First-principles data

| crystal | symmetry | case | functional | remark | result |
|---|---|---|---|---|---|
| the reaction SiCl3CH2CHCH2* → SiCl2CH2CHCH2* + Cl* on Si-terminated MnP-type RhSi(011) (axes b < a < c) | - | - | r2SCAN+rVV10//rev-vdW-DF2 | not checked against measurements | reaction energy at infinite separation of the adsorbed species -1.42 eV |
| adsorbed SF6 on amorphous HfO2 at an OH coverage of 6.7 groups per nm² | - | coverage 0.84 per nm², intact | HSE06-D3//r2SCAN+rVV10 | not checked against measurements; one small patch, and a learned potential made the glass | binding energy to the surface (negative if bound) -0.46 eV |
| diamond cubic Si | - | Ti_i center, in the lowest form on its migration path | DFT-PBEsol | the same calculation in r2SCAN missed its lab check | relaxation volume ΔV_rel of the 0 charge state 3.4 Å3 |
| clean C54-TiSi2(001) slab | - | surface Ti atom (bonded to 8 Si, and to Br of the adsorbate; 0.1 Å above the adsorbate-free surface's top heavy atom) beside reacted HBr (split into Br (on Ti) and H (on Si and Ti)), coverage 0.64 per nm² | PBEsol ΔSCF on r2SCAN+rVV10 geometries | its lab check passed, but had no case like this; the thin slab distorts; the surface is metastable, as it has a lower form; its calibration, in a metal, may not carry over; other products may be lower | Ti 2p3/2 XPS peak position on a Fermi-referenced binding-energy scale calibrated with one measured line 454.16 eV |
| reaction Al(CH3CH(CH2)CH3)2(CH2CHCH2)* → Al(CH3CH(CH2)CH3)(CH2CHCH2)* + CH3CH(CH2)CH3* on Al/Co-terminated CoAl(110) | - | - | optB88-vdW//rev-vdW-DF2 | this method puts whole depositions too far uphill; a bond is so stretched that an adsorbate may be little more than its pieces; the program warned about an electronic state | reaction energy at infinite separation of the adsorbed species -0.15 eV |
| LuNiPb | P-62m | r2SCAN structure | PBEsol + Boltzmann transport with a constant mean free path | the same calculation in r2SCAN missed its lab check; so anisotropic that a polycrystal's value can lie far from the mean | nH(295 K) from the magnitude of the mean Hall coefficient 0.647 ×10²² cm⁻³; Hall-effect mobility at 295 K per nm of carrier mean free path 4.28 cm²/(V s) |
| Hf0.5Zr0.5O2 in the polar orthorhombic phase (space group Pca2_1, No. 29) with uncompensated V_O on 6.25% of O sites | - | stress-free, one quasi-random Hf16Zr16O60 cell, single domain, axis 1 the long one and 3 along the polarization as counted from fluorite | r2SCAN+rVV10 | - | frozen-ion piezoelectric stress coefficient e33 0.65 C/m²; e33 (internal-strain contribution) -2.86 C/m²; clamped-ion elastic stiffness C33 400 GPa |
| amorphous InGaZnO4 of low density (5.24 g/cm³) | - | O atom (bonded to 2 In and 1 Ga; to 2 In, 1 Ga and 1 Zn without the defect; 3.73 Å from the defect) at interstitial H (charge +1; as a hydroxyl; nearest metals In at 2.8 Å, Zn at 2.9 Å, In at 3.0 Å, Zn at 3.0 Å and In at 3.1 Å) | HSE06 on r2SCAN geometries | such values missed their lab check; a learned potential made the glass; includes a lasting rearrangement of the glass | NQCC C_Q for ¹⁷O 5.47 MHz |